First-principles data

We ran r2SCAN on SbAlO3 (Cm, #8) (using the SbGaO3 cell parameters) and found that its median of the optical transition energies is 7.437 eV.
We ran MVS on CsKCa2Bi2 intermetallic (P4mm, #99) and found that its median of the optical transition energies is 4.181 eV.
We ran LDA on indium tin fluoride (In2SnF4) (I4/mmm, #139) and found that its median of the optical transition energies is 3.851 eV, its polycrystalline shear modulus in the Voigt-Reuss-Hill approximation is 17.50 GPa, its aggregate Young's modulus Y (VRH) is 45.75 GPa, its elastic modulus C11 is 61.38 GPa and its elastic modulus C12 is 40.03 GPa.
When CaH2 (Fm-3m) is calculated with r2SCAN+D3(BJ), the median of the optical transition energies is 6.790 eV and the energy relative to the P63/mmc phase is -21.90 meV/atom.
When manganese selenide (MnSe) (P-3m1, #164) (biaxially strained by -2% in the (0001) plane) is calculated with HSE06 (remark: doubtful: the result may have an error that comes from the set-up or the analysis), the median of the optical transition energies is 6.518 eV.
We ran r2SCAN on yttrium indium tantalum oxide (YInTa2O8) (P2, #3) and found that its median of the optical transition energies is 8.790 eV.
We ran mTASK on B5AlN4Sb2 (R3, #146) and found that its median of the optical transition energies is 5.884 eV.
We ran MGGAC on calcite-type gallium borate (R-3c, #167) and found that its median of the optical transition energies is 12.96 eV.
We ran AM05 on Zn5HgS5Se (P3m1, #156) (-2.4% [0001] uniaxial strain, lateral dimensions fixed) and found that its median of the optical transition energies is 5.688 eV.
We ran r2SCAN on BaSrO4 (C2/m) (at 12 GPa) and found that its median of the optical transition energies is 11.00 eV.
We ran HLE17 on yttrium indium chloride (YInCl6) (C2, #5) and found that its median of the optical transition energies is 9.546 eV.
When lithium silver chloride (LiAg2Cl3) (Cmmm, #65) is calculated with HSE06, the median of the optical transition energies is 9.975 eV.
We ran PBEsol on Cs5AuO2Te (P4/mmm) (+0.75% uniaxial strain along [001]) and found that its median of the optical transition energies is 5.429 eV, its energy relative to the unstrained structure is 0.218 meV/atom and its uniaxial normal stress (compression negative) is 0.274 GPa.
We ran r2SCAN-L on Mg2Ge3ZnO6 (Pm, #6) and found that its median of the optical transition energies is 5.998 eV.
We ran r2SCAN+rVV10 on GaBi3S3Te3 (Pm, #6) (biaxially strained by +1.2% in the (001) plane) and found that its median of the optical transition energies is 3.070 eV, its energy relative to the unstrained structure is 1.693 meV/atom and its direction-averaged in-plane stress σip (positive for tension) is 0.771 GPa.
We ran r2SCAN on calcium hafnium platinum oxide (Ca4HfPtO8) (P2/m, #10) (-4.5% biaxial (010) strain at constant perpendicular cell length) and found that its median of the optical transition energies is 8.664 eV, its energy relative to the unstrained structure is 58.70 meV/atom and its direction-averaged in-plane stress σip (positive for tension) is -17.49 GPa.
We ran PBEsol on orthorhombic ZnSiN2 (Pna21) (+1.8% shear strain between [100] and [010]) and found that its median of the optical transition energies is 8.524 eV, its energy relative to the unstrained structure is 1.293 meV/atom and its shear stress is 2.238 GPa.
When kesterite-type copper zinc germanium sulfide (uniaxial [110] strain of -1%) is calculated with PBEsol, the median of the optical transition energies is 3.990 eV, the energy relative to the unstrained structure is 0.612 meV/atom and the uniaxial normal stress (compression negative) is -1.009 GPa.
When InAl2As3 (Cm) (Cm order) is calculated with HSE06, the median of the optical transition energies is 5.011 eV and the total-energy difference E − E(ordered Cc) is 10.05 meV/atom.
When BaLi4Sb2 (R-3m) (+2.25% shear strain between [0001] and [11-20]) is calculated with r2SCAN, the median of the optical transition energies is 3.707 eV, the energy relative to the unstrained structure is 0.735 meV/atom and the shear stress is 0.468 GPa.
We ran N12-SX on ZnSnGe2O6 (R3, #146) (remark: doubtful: the result may have an error that comes from the set-up or the analysis) and found that its median of the optical transition energies is 9.735 eV.
When α-selenium dioxide is calculated with r2SCAN+D3(BJ), the median of the optical transition energies is 7.223 eV.
We ran MS2 on CuSrSF (P4/nmm, #129) and found that its median of the optical transition energies is 6.654 eV.
We ran HLE17 on α-quartz silica (strained +1.2% in shear between [11-20] and [0001]) and found that its median of the optical transition energies is 14.82 eV.